[GGA-PBE] AlIn3O6 [R3], -2.4% biaxial strain in the (11-20) plane, other dimensions held: mean in-plane stress, positive in tension = -9.674 GPa
[PBE+U] Li₂Cu₄FeO₄ (lithium copper iron oxide) [P4₂/nmc]: net moment = 0.36 μB per atom
[GGA-PBEsol] potassium metaantimonate (KSbO₃) [R3̄]: elastic constant C33 = 88.01 GPa, elastic constant C44 = 23.66 GPa, Poisson's ratio (Hill average) = 0.295, longitudinal speed of sound in a polycrystal = 5.117 km/s, transverse speed of sound in a polycrystal = 2.760 km/s, elastic Debye temperature = 368.1 K
[PET-OMAD-S (machine-learned potential)] InGa2Bi3 [P3m1]: volume = 33.7 Å³ per atom